Crystal & Symmetry & Case & Theory & Remark & Result \\
\hline
hydrogenated amorphous silicon carbonitride (SiCN:H) with 39% H (modelled as Si36N22C28H54) & - & reaction Si-CH3 + H2S → Si-SH + CH4 of one molecule with one Si-CH3 bond, at one 1.87 Å bond picked for a low transition state, with the attacked Si bonded to 1 N and 3 C, and the leaving C to 3 H and 1 Si at angles of 111°, 111° and 112° to the bond & PBE0-D3(BJ) on r²SCAN+rVV10 geometries & the same calculation in r2SCAN+rVV10 missed its lab check on reaction energies; the glass is a bond-switching model & ΔEr (free gas + empty glass → reacted glass + free gaseous byproduct, < 0 if favorable) -0.89 eV \\
gas-phase reaction Al(N(CH3)2)(C2H5)2 → AlH(N(CH3)2)(C2H5) + C2H4 & - & - & ωB97M(2)//PBE0-D3(BJ) & the same calculation in ωB97M-V missed its lab check & reaction enthalpy at 298 K 116.5 kJ mol⁻¹ \\
isolated Ni adatom on free-standing graphene containing a Stone-Wales defect & - & - & HSE06+rVV10 on r²SCAN+rVV10 geometries & the same calculation in r2SCAN+rVV10 missed its lab check & binding energy at the global-minimum site with respect to the free atom, positive if bound 1.04 eV; ETS (through-sheet penetration, free atom = 0) 2.50 eV; energy relative to an adatom on the pristine sheet at its deepest site -0.47 eV; relative energy of the pass-through transition state (zero: adatom on pristine sheet) 3.07 eV \\
reaction Al(N(CH3)3)* → Al* + N(CH3)3* on Al/Ir-terminated IrAl(110) & - & - & RPBE//rev-vdW-DF2 & - & activation energy from the adsorbed reactant 1.13 eV \\
fluorinated wz-ZnO(10-10), 11.9 F nm⁻² & - & reaction Zn* + 2 F* + SiI4(g) → Zn vacancy + ZnFI(g) + SiFI3(g) at a top Zn atom (originally bonded to 4 F and 1 O), 1.34 nm² cell & RPBE//r²SCAN+rVV10 & r2SCAN+rVV10 missed its lab check on which materials etch; the surface is metastable, as it has a lower form & ΔE_overall per atom removed 0.03 eV \\
reaction 2 [Al(CH3)2Cl]2(g) + NiCl2(g) → NiAl(s) + 3 Al(CH3)Cl2(g) + 5 CH3(g) & - & - & ωB97M-V with measured sublimation enthalpies and rev-vdW-DF2's formation energy of the solid & this method missed its lab check & ΔrH(298 K) 7.04 eV \\
gaseous NbH & - & name: niobium monohydride & CCSD(T)//ωB97X-D3(BJ) & not checked against measurements & VIE 7.05 eV; adiabatic ionization energy (AIE) 7.05 eV; vertical first electron affinity 0.82 eV \\
Si & Fd-3m & ordered alloy with Ti on 1 of 16 Si sites, neutral Si15Ti cell of symmetry F-43m, in tension along [111], other stresses relaxed & r2SCAN & - & transverse strain ε⊥ orthogonal to [1-10] and the load under an applied tensile strain of 15% -2.8 %; transverse strain ε⊥ orthogonal to [1-10] and the load under an applied tensile strain of 17.5% -3.1 %; transverse strain ε⊥ orthogonal to [1-10] and the load under an applied tensile strain of 18.4% -3.3 %; transverse strain ε⊥ orthogonal to [1-10] and the load under an applied tensile strain of 20% -3.5 %; transverse strain ε⊥ orthogonal to [1-10] and the load under an applied tensile strain of 22.5% -3.5 % \\
Cu(111) (clean surface) & - & ordered monolayer of the phosphonic acid C10H6F17O3P (R-PO(OH)2 → RPO3H* + ½ H2, R = 1H,1H,2H,2H-perfluorodecyl), 2.6 molecules per nm², 1 per cell & optB88-vdW on rev-vdW-DF2 geometries & this kind of calculation missed its lab check; such changes were mostly too negative; noisy by about 0.05 eV & work-function modification Δϕ due to the coating -0.87 eV \\
hydroxylated monoclinic HfO2(-111), with 2.3 terminal OH and 2.3 bridging OH per nm² & - & surface Hf atom (bonded to 6 O and H; 1.6 Å below the adsorbate-free surface's top heavy atom; one of 2 alike) beside intact adsorbed SiH4, coverage 0.76 per nm² & r²SCAN+rVV10 & - & minimum bond distance r_min(Hf–O) 2.00 angstrom; largest bonded Hf–O distance 2.30 angstrom; length of the Hf–H bond 2.05 angstrom \\
(101) surface of α-cristobalite SiO2 bearing 2.4 trimethylsiloxy and 2.4 OH groups per nm² & - & etch step (*O)Si(CH3)3 + FNO(g) → (*O)SiF(CH3)2 + CH3(NO)(g) (FNO replacing CH3), 1.63 nm² cell & rev-vdW-DF2//r²SCAN+rVV10 & r2SCAN+rVV10 missed its lab check on barriers; a lower path may exist & intrinsic barrier from the adsorbed state 1.20 eV; transition state energy with respect to the separated reactants 1.10 eV; maximum energy climb along the path through desorption, from any state to a later one 1.20 eV \\
bimolecular gas-phase abstraction step OH + Si(CH3)4 → H2O + Si(CH2)(CH3)3 & - & - & ωB97M-V//ωB97X-D3(BJ) & - & enthalpy of reaction at 298 K -64.8 kJ mol⁻¹; Gibbs free energy of reaction at 100 °C and 1 bar -78.7 kJ mol⁻¹; Gibbs free energy of reaction at 200 °C and 1 bar -82.2 kJ mol⁻¹; Gibbs free energy of reaction at 300 °C and 1 bar -85.6 kJ mol⁻¹; Gibbs free energy of reaction at 400 °C and 1 bar -88.9 kJ mol⁻¹ \\